Formula & Space group & Case & Method & Result \\
\hline
Na5CN2 & R-3m & - & r2SCAN & lowest plasma energy ħω_p over all polarisations 1.39 eV; planar-surface αs 26 %; quasi-static Q_LSPR (−ε1/ε2) at 800 nm 0.19; reflectance R at λ = 800 nm 77 %; light transmittance τv of a layer of thickness 10 nm under daylight illumination 76 %; variation of reflectance R with polarisation at 800 nm 27 points \\
KLi2Ni2N2 & Cmmm & - & r2SCAN+rVV10 & lowest plasma energy ħω_p over all polarisations 0.60 eV; planar-surface αs 57 %; quasi-static Q_LSPR (−ε1/ε2) at 633 nm 0.67; reflectance R at λ = 633 nm 41 %; light transmittance τv of a layer of thickness 10 nm under daylight illumination 78 %; variation of reflectance R with polarisation at 633 nm 76 points \\
Mg₃Pd₃Sb₂Sn & I4̄m2, tetragonal & - & r2SCAN & lowest plasma energy ħω_p over all polarisations 5.24 eV; planar-surface αs 31 %; quasi-static Q_LSPR (−ε1/ε2) at 633 nm 2.69; reflectance R at λ = 633 nm 78 %; light transmittance τv of a layer of thickness 10 nm under daylight illumination 79 %; variation of reflectance R with polarisation at 633 nm 4 points \\
lanthanum monochloride (LaCl) & P6₃/mmc, hexagonal & wavelength: 633, thickness: 10 & r2SCAN+rVV10 & lowest plasma energy ħω_p over all polarisations 0.87 eV; second-largest principal plasma energy ħω_p as a fraction of the largest 1; reflectance R at λ = 633 nm 67 %; quasi-static Q_LSPR (−ε1/ε2) at 633 nm 1.23; L* 79; colour coordinate a* 6 \\
MgAgSb & F-43m & - & r2SCAN & lowest plasma energy ħω_p over all polarisations 2.48 eV; planar-surface αs 57 %; quasi-static Q_LSPR (−ε1/ε2) at 250 nm 0.88; reflectance R at λ = 250 nm 61 %; light transmittance τv of a layer of thickness 10 nm under daylight illumination 27 %; variation of reflectance R with polarisation at 250 nm 0 points \\
O₂Tl₃Y₂ & I4/mmm, tetragonal & wavelength: 633, thickness: 10 & r2SCAN+rVV10 & lowest plasma energy ħω_p over all polarisations 0.67 eV; reflectance R at λ = 633 nm 67 %; quasi-static Q_LSPR (−ε1/ε2) at 633 nm 0.04; L* 82; colour coordinate a* 6; b* value 4 \\
LiMgGa & Pnma & wavelength: 350, thickness: 10 & PBEsol & lowest plasma energy ħω_p over all polarisations 3.14 eV; second-largest principal plasma energy ħω_p as a fraction of the largest 0.89; reflectance R at λ = 350 nm 77 %; quasi-static Q_LSPR (−ε1/ε2) at 350 nm 1.77; L* 89; colour coordinate a* 0.00 \\
Ac₂SrTe₃ & Immm, orthorhombic & - & r2SCAN+rVV10 & lowest plasma energy ħω_p over all polarisations 3.31 eV; planar-surface αs 55 %; quasi-static Q_LSPR (−ε1/ε2) at 633 nm 0.00; reflectance R at λ = 633 nm 7 %; light transmittance τv of a layer of thickness 200 nm under daylight illumination 18 %; variation of reflectance R with polarisation at 633 nm 8 points \\
CaIn₂Sn & P4/mmm, tetragonal & wavelength: 532, thickness: 10 & PBEsol & lowest plasma energy ħω_p over all polarisations 7.51 eV; reflectance R at λ = 532 nm 77 %; quasi-static Q_LSPR (−ε1/ε2) at 532 nm 1.39; L* 91; colour coordinate a* 1; b* value 1 \\
C₄RuSc₃ & Immm, orthorhombic & wavelength: 633, thickness: 10 & r2SCAN & lowest plasma energy ħω_p over all polarisations 1.77 eV; reflectance R at λ = 633 nm 48 %; quasi-static Q_LSPR (−ε1/ε2) at 633 nm 0.00; L* 72; colour coordinate a* 4; b* value 1 \\
Cl₅Na₂Pd & C2/m, monoclinic & wavelength: 633, thickness: 10 & r2SCAN+rVV10 & lowest plasma energy ħω_p over all polarisations 0.06 eV; photon-energy span of the optically clear window above the lowest-lying plasmon mode 4.73 eV; reflectance R at λ = 633 nm 34 %; quasi-static Q_LSPR (−ε1/ε2) at 633 nm 0.00; L* 60; colour coordinate a* 2 \\
NSnSr₃ & Pm3̄m, cubic & - & r2SCAN & lowest plasma energy ħω_p over all polarisations 2.51 eV; planar-surface αs 67 %; quasi-static Q_LSPR (−ε1/ε2) at 633 nm 0.00; reflectance R at λ = 633 nm 12 % \\
CuLi₂Sn & F4̄3m, cubic & - & r2SCAN & lowest plasma energy ħω_p over all polarisations 6.82 eV; planar-surface αs 29 %; quasi-static Q_LSPR (−ε1/ε2) at 300 nm 0.23; reflectance R at λ = 300 nm 56 %; light transmittance τv of a layer of thickness 10 nm under daylight illumination 88 %; variation of reflectance R with polarisation at 300 nm 0 points \\
SrZn₂ & Imma, orthorhombic & wavelength: 555, thickness: 10 & PBEsol & lowest plasma energy ħω_p over all polarisations 3.52 eV; second-largest principal plasma energy ħω_p as a fraction of the largest 0.92; reflectance R at λ = 555 nm 66 %; quasi-static Q_LSPR (−ε1/ε2) at 555 nm 0.68; L* 85; colour coordinate a* 0.00 \\
Hf₂Si₂Ta & P4/mbm, tetragonal & wavelength: 633, thickness: 10 & PBEsol & lowest plasma energy ħω_p over all polarisations 3.57 eV; second-largest principal plasma energy ħω_p as a fraction of the largest 1; reflectance R at λ = 633 nm 49 %; quasi-static Q_LSPR (−ε1/ε2) at 633 nm 0.00; L* 75; colour coordinate a* 1 \\
ZrGeSb & Pnma & wavelength: 633, thickness: 10 & PBEsol & lowest plasma energy ħω_p over all polarisations 2.11 eV; reflectance R at λ = 633 nm 46 %; quasi-static Q_LSPR (−ε1/ε2) at 633 nm 0.00; L* 76; colour coordinate a* -2; b* value -3 \\
Ag₃BCs₂H₄ & P3m1, trigonal & - & r2SCAN+rVV10 & lowest plasma energy ħω_p over all polarisations 0.20 eV; planar-surface αs 43 %; quasi-static Q_LSPR (−ε1/ε2) at 633 nm 1.34; reflectance R at λ = 633 nm 61 %; light transmittance τv of a layer of thickness 10 nm under daylight illumination 89 %; variation of reflectance R with polarisation at 633 nm 68 points \\
YHCl & P4/nmm & - & r2SCAN+rVV10 & lowest plasma energy ħω_p over all polarisations 0.30 eV; planar-surface αs 67 %; quasi-static Q_LSPR (−ε1/ε2) at 633 nm 0.00; reflectance R at λ = 633 nm 39 % \\
KBaCu2As2 & P-3m1 & wavelength: 633, thickness: 10 & r2SCAN & lowest plasma energy ħω_p over all polarisations 0.10 eV; second-largest principal plasma energy ħω_p as a fraction of the largest 1; reflectance R at λ = 633 nm 39 %; quasi-static Q_LSPR (−ε1/ε2) at 633 nm 0.00; L* 57; colour coordinate a* 17 \\
Pd₂Si₂Sr & I4/mmm, tetragonal & wavelength: 633, thickness: 10 & PBE & lowest plasma energy ħω_p over all polarisations 5.08 eV; reflectance R at λ = 633 nm 62 %; quasi-static Q_LSPR (−ε1/ε2) at 633 nm 0.85; L* 77; colour coordinate a* 2; b* value 21 \\
Cu₃GaSr₄ & P6̄m2, hexagonal & wavelength: 555, thickness: 10 & PBEsol & lowest plasma energy ħω_p over all polarisations 3.08 eV; second-largest principal plasma energy ħω_p as a fraction of the largest 1; reflectance R at λ = 555 nm 63 %; quasi-static Q_LSPR (−ε1/ε2) at 555 nm 1.32; L* 83; colour coordinate a* -2 \\
Bi₄Li₂Na₃ & I4/mmm, tetragonal & wavelength: 633, thickness: 10 & PBE & lowest plasma energy ħω_p over all polarisations 0.97 eV; photon-energy span of the optically clear window above the lowest-lying plasmon mode 0.00 eV; reflectance R at λ = 633 nm 74 %; quasi-static Q_LSPR (−ε1/ε2) at 633 nm 1.65; L* 87; colour coordinate a* 0.00 \\
S₇Sc₂Zr₃ & C2/m, monoclinic & - & r2SCAN & lowest plasma energy ħω_p over all polarisations 3.27 eV; planar-surface αs 54 %; light transmittance τv of a layer of thickness 200 nm under daylight illumination 2 % \\
Hf₂Nb₃ & R3̄m, rhombohedral & wavelength: 633, thickness: 10 & PBE & lowest plasma energy ħω_p over all polarisations 4.45 eV; reflectance R at λ = 633 nm 53 %; quasi-static Q_LSPR (−ε1/ε2) at 633 nm 0.25; L* 77; colour coordinate a* 0.00; b* value -1 \\
CaIn7Sn & Fmm2 & wavelength: 633, thickness: 10 & PBEsol & lowest plasma energy ħω_p over all polarisations 5.88 eV; reflectance R at λ = 633 nm 84 %; quasi-static Q_LSPR (−ε1/ε2) at 633 nm 1.69; L* 93; colour coordinate a* 0.00; b* value 1 \\
lutetium trihydride (LuH₃) & P6₃/mmc, hexagonal & - & r2SCAN+rVV10 & lowest plasma energy ħω_p over all polarisations 1.57 eV; planar-surface αs 74 %; quasi-static Q_LSPR (−ε1/ε2) at 633 nm 0.00; reflectance R at λ = 633 nm 26 % \\
AlCaCu₄ & Cmmm, orthorhombic & wavelength: 800, thickness: 10 & PBEsol & lowest plasma energy ħω_p over all polarisations 5.62 eV; second-largest principal plasma energy ħω_p as a fraction of the largest 0.91; reflectance R at λ = 800 nm 86 %; quasi-static Q_LSPR (−ε1/ε2) at 800 nm 2.23; L* 86; colour coordinate a* 2 \\
CsMo₃S₃ & P6₃/m, hexagonal & wavelength: 633, thickness: 10 & r2SCAN+rVV10 & lowest plasma energy ħω_p over all polarisations 0.00 eV; photon-energy span of the optically clear window above the lowest-lying plasmon mode 1.26 eV; reflectance R at λ = 633 nm 32 %; quasi-static Q_LSPR (−ε1/ε2) at 633 nm 0.00; L* 65; colour coordinate a* 0.00 \\
Hg₄O & Pmma, orthorhombic & - & r2SCAN+rVV10 & lowest plasma energy ħω_p over all polarisations 0.94 eV; planar-surface αs 55 %; quasi-static Q_LSPR (−ε1/ε2) at 633 nm 0.00; reflectance R at λ = 633 nm 49 %; light transmittance τv of a layer of thickness 10 nm under daylight illumination 19 %; variation of reflectance R with polarisation at 633 nm 6 points \\
cubic Laves phase Pd₂Sr & - & wavelength: 633, thickness: 10 & PBEsol & lowest plasma energy ħω_p over all polarisations 3.10 eV; second-largest principal plasma energy ħω_p as a fraction of the largest 1; reflectance R at λ = 633 nm 63 %; quasi-static Q_LSPR (−ε1/ε2) at 633 nm 0.27; L* 80; colour coordinate a* 1 \\
C₆IrSiSr₂ & P6̄m2, hexagonal & wavelength: 633, thickness: 10 & PBEsol & lowest plasma energy ħω_p over all polarisations 1.04 eV; second-largest principal plasma energy ħω_p as a fraction of the largest 1; reflectance R at λ = 633 nm 64 %; quasi-static Q_LSPR (−ε1/ε2) at 633 nm 1.15; L* 73; colour coordinate a* 13 \\
AlPtSc & Pnma, orthorhombic & wavelength: 633, thickness: 10 & PBE & lowest plasma energy ħω_p over all polarisations 2.71 eV; reflectance R at λ = 633 nm 53 %; quasi-static Q_LSPR (−ε1/ε2) at 633 nm 0.00; L* 78; colour coordinate a* 0.00; b* value 4 \\